With r2SCAN, we obtain for hexagonal GdNi$_5$ (#191) a net moment of 0.87 μB/atom. Experimentally, it has a saturation moment per atom of 1.02 μB (CaCu5 type).
Calculations on CuPdAsSe2 (Cmc21) with r2SCAN+rVV10 yield a net moment of 0.00 μB/atom.
Calculations on BiZn15V16O48 (P1) with r2SCAN+U (remark: the magnetic order is undecided) yield a net moment of 0.21 μB/atom.
With r2SCAN, we obtain for tetragonal Ru$_2$SiB$_2$ (#139) a net moment of 0.00 μB/atom.
With r2SCAN+rVV10, we obtain for rhombohedral NaHf$_2$(AsO$_4$)$_3$ (#167) a net moment of 0.00 μB/atom.
Calculations on MgBe15Si16As16P16 (P1) with r2SCANh yield a net moment of 0.00 μB/atom.
Calculations on Ca26MnF54 (Fm-3m) with r2SCAN (remark: the magnetic order is undecided) yield a net moment of 0.06 μB/atom.
With r2SCAN+rVV10, we obtain for cubic YCu$_3$Cr$_4$O$_{12}$ (#204) a net moment of 0.00 μB/atom.
With r2SCAN, we obtain for rhombohedral NbNi (#166) (remark: the magnetic order is undecided) a net moment of 0.13 μB/atom.
With r2SCAN, we obtain for orthorhombic Gd$_2$AgO$_4$ (#64) a net moment of 0.00 μB/atom.
Calculations on tetragonal FeGe$_2$ (#140) with revTPSS yield a net moment of 0.00 μB/atom.
Calculations on monoclinic KLaPdO$_3$ (#12) with r2SCAN yield a net moment of 0.00 μB/atom.
Calculations on monoclinic Ag$_2$ZnSiO$_4$ (#7) with r2SCANh yield a net moment of 0.00 μB/atom.
Calculations on triclinic Y$_{17}$Bi$_6$InO$_{36}$ (#1) with r2SCANh yield a net moment of 0.00 μB/atom.
With r2SCAN, we obtain for ZrCuSiAs-type LaZnAsO (P4/nmm) a net moment of 0.00 μB/atom.
With r2SCAN, we obtain for cubic quadruple perovskite BiMn$_7$O$_{12}$ a net moment of 1.40 μB/atom.
With r2SCAN+rVV10, we obtain for monoclinic In$_{24}$OsAs$_7$Te$_{24}$ (#8) a net moment of 0.00 μB/atom.
With r2SCAN+rVV10, we obtain for tetragonal Sc$_2$SiTe (#141) a net moment of 0.00 μB/atom.
With r2SCAN, we obtain for TaMo3Ga2C2 (P3m1) a net moment of 0.00 μB/atom.
With HSEsol, we obtain for rhombohedral Mg$_4$Cd$_{12}$Te$_{15}$Se (#160) a net moment of 0.00 μB/atom.
Calculations on tetragonal MgZn$_4$Se$_5$ (#82) with r2SCAN+rVV10 yield a net moment of 0.00 μB/atom.
With HSEsol, we obtain for CaMg3Cd8Te12 (P1) a net moment of 0.00 μB/atom.
Calculations on monoclinic Cu$_2$SiS$_3$ (#9) with r2SCAN+rVV10 yield a net moment of 0.00 μB/atom.
With r2SCAN, we obtain for orthorhombic Sr$_2$Pd$_3$Sb$_2$As (#71) a net moment of 0.00 μB/atom.